First-principles data

r²SCAN+rVV10 gives the reaction GeH4(g) → GeH3* + H* (dissociative adsorption; GeH3 goes to the N atom and H to the In atom) at two top atoms that face each other across a trough (bare In and bare N) on clean InN (10-10) facet (surface cell area 1.61 nm²) a bond distance of the new Ge-N bond in the product state of 1.88 angstrom and a bond distance of the new H-In bond in the product state of 1.75 angstrom.